compound	space group	system	method	remark	substitution energy [eV]
Sc3GaAl2N6	P3m1	C substituting for N (site 6 of 6), 1 in 18	BEEF-vdW	doubtful: it includes the strain energy of another functional's geometry	3.54
anti-ThCr2Si2-type La$_{2}$BiO$_{2}$	-	oxygen-site nitrogen, 1 in 10	optPBE-vdW	-	4.24
Pt$_{2}$Al	Pnma	aluminum-site zinc, 1 in 8	DFT-r2SCAN	-	1.33
Zr$_{2}$Pt$_{3}$NiSi$_{4}$	P$\bar{4}$m2	nickel-site zinc, 1 in 4	DFT-HSE06	-	0.97
IrIn$_{3}$	Cmcm	indium-site tin (3-fold site), 1 in 18	DFT-PBEsol	-	0.04
MgPt$_{5}$P	P4/mmm	magnesium-site lead, 1 in 4	SevenNet-0 (machine-learned potential)	-	2.10
Mg$_{2}$ScTi$_{3}$S$_{8}$	R$\bar{3}$m	sulfur-site selenium (next to 1 Mg and 3 Ti), 1 in 16	DFT-PBEsol	-	0.48
LaTaO4	Cmc21	Hf substituting for La, 1 in 4	DFT (LDA)	doubtful: it includes the strain energy of another functional's geometry	1.23
Ga$_{4}$Al$_{4}$Te$_{3}$Se$_{5}$	P3m1	selenium-site antimony (site 2 of 5), 1 in 20	DFT (LDA)	doubtful: it includes the strain energy of another functional's geometry	2.15
Pb$_{3}$SnS$_{4}$	Pmn2$_{1}$	sulfur-site selenium (site 2 of 3), 1 in 16	DFT-PBEsol	-	0.09
MgTiZn$_{6}$	P4/mmm	magnesium-site calcium, 1 in 4	DFT-PBEsol	-	0.24
Ti3Pt4Si4	C2/m	Ga substituting for Si (next to 6 Pt and 3 Ti), 1 in 12	DFT-r2SCAN	-	0.43
breyite (CaSiO3)	P-1	Sb substituting for Si (site 1 of 3), 1 in 6	DFT-r2SCAN	-	6.89
La$_{2}$AgCu	Pmn2$_{1}$	silver-site platinum, 1 in 8	DFT-PBEsol	-	-1.96
Ga$_{4}$PSb$_{3}$	R3m	gallium-site magnesium (site 1 of 4), 1 in 16	DFT-r2SCAN	-	0.42
CdZn$_{2}$Se$_{3}$	I$\bar{4}$m2	cadmium-site aluminum, 1 in 5	DFT-r2SCAN	-	0.84